| Formula | Symmetry | Case | Functional | Remark | Result |
|---|---|---|---|---|---|
| rhombohedral Pb₆SnTe₇ | R3̄, No. 148 | Cl(Te) center (next to 5 Pb and 1 Sn), 1 of 14 replaced | PBEsol | doubtful | substitution energy -0.69 eV |
| tetragonal BeHgS₂ | I4̄2d, No. 122 | (110) facet, 3.8 Å thin film | r2SCAN | - | electron affinity χ 3.85 eV |